Q: What does r2SCAN+U give for Cu1 Eu2 H4 O12 S2 [P21/c, #14]?
A: The Eu local moment is 6.05 Bohr magnetons and the Cu local moment is 0.63 Bohr magnetons.

Q: What does r2SCAN+U+rVV10 give for CuCoBrCl3 [P1]?
A: The Cu local moment is 0.56 Bohr magnetons, the Co local moment is 2.61 Bohr magnetons and the Br local moment is 0.13 Bohr magnetons.

Task: estimate the r2SCAN+rVV10 result for Cs1 Np1 S2 [P63/mmc, #194].
Answer: Np local moment 3.68 Bohr magnetons and S local moment -0.04 Bohr magnetons

Q: What does r²SCAN give for Fe6 Pt1 Rh1 [P4/mmm, #123]?
A: The Rh local moment is 1.02 Bohr magnetons and the Pt local moment is 0.60 Bohr magnetons.

Task: estimate the r²SCAN result for Fe3Co2Ir [Cmmm].
Answer: Ir local moment 0.88 Bohr magnetons

Task: estimate the r²SCAN result for Cr1 Ir1 Pt2 [P4/mmm, #123].
Answer: Cr local moment 2.86 Bohr magnetons, Ir local moment -0.26 Bohr magnetons and Pt local moment -0.06 Bohr magnetons

Q: What does r²SCAN give for Co3 Ni4 W1 [I4/mmm, #139]?
A: The Ni local moment is 0.51 Bohr magnetons.

Q: What does r²SCAN give for Ir12 Mn3 Ni1 [P4/mmm, #123]?
A: The Ni local moment is -0.95 Bohr magnetons.

Q: What does r²SCAN give for Mg3 Sc1 [P4/mmm, #123]?
A: The Sc local moment is 0.41 Bohr magnetons.

Q: What does r²SCAN give for CaMnCuC [P4/nmm]?
A: The Mn local moment is 1.90 Bohr magnetons and the C local moment is -0.14 Bohr magnetons.

Q: What does r²SCAN give for C6 Cu1 Fe1 N6 Rb2 [I4/mmm, #139]?
A: The Cu local moment is 0.73 Bohr magnetons.

Task: estimate the r2SCAN+U result for Fe1 Na2 O6 Te1 [R3, #146].
Answer: Fe local moment 3.41 Bohr magnetons

Task: estimate the r2SCAN+U result for Cl8 Np1 Pb1 Tl2 [P2/m, #10].
Answer: Np local moment 2.86 Bohr magnetons

Task: estimate the r2SCAN+U result for Fe1 Ir1 Mg1 O6 [P-31c, #163].
Answer: Fe local moment 3.95 Bohr magnetons and Ir local moment -0.69 Bohr magnetons

Task: estimate the r²SCAN result for Cu2 O10 Se2 Tl1 [C2/m, #12].
Answer: Cu local moment 0.05 Bohr magnetons

Q: What does r²SCAN give for In3 La12 Sn1 [P4/mmm, #123]?
A: The Sn local moment is -0.04 Bohr magnetons.

Q: What does r²SCAN give for Ir6 Mn1 W1 [P4/mmm, #123]?
A: The W local moment is 0.11 Bohr magnetons and the Mn local moment is 3.71 Bohr magnetons.

Task: estimate the r2SCAN+U result for Co1 F6 Li1 Ru1 [P-31c, #163].
Answer: Co local moment 2.63 Bohr magnetons, Ru local moment 0.68 Bohr magnetons and F local moment 0.04 Bohr magnetons

Q: What does r2SCAN+rVV10 give for Cs2 Mg1 Te6 U2 [C2/m, #12]?
A: The U local moment is 2.22 Bohr magnetons.

Q: What does r²SCAN give for LiCuPuS3 [P21/m]?
A: The Cu local moment is -0.13 Bohr magnetons and the Pu local moment is 4.18 Bohr magnetons.

Q: What does r2SCAN+U give for Li6FeO4 [P42/nmc]?
A: The Fe local moment is 3.29 Bohr magnetons and the O local moment is 0.06 Bohr magnetons.

Task: estimate the r2SCAN+U+rVV10 result for Cl9 Cu2 K3 Pu1 [C2/m, #12].
Answer: Cu local moment -0.20 Bohr magnetons and Pu local moment 4.34 Bohr magnetons

Q: What does r²SCAN give for Ca2 O4 Rh1 [I41/acd, #142]?
A: The Rh local moment is 0.52 Bohr magnetons.

Q: What does r²SCAN give for C3 Co3 Cr4 Y2 [C2/c, #15]?
A: The Y local moment is -0.09 Bohr magnetons.